DFT results

Task: estimate the vdW-DF-cx result for MgZnCdSe2Te (P1) (remark: doubtful: it includes the strain energy of another functional's geometry).
Answer: enthalpy of mixing ΔH_mix from the Cm end members MgZn2Se2Te and MgCd2Se2Te 0.965 meV atom⁻¹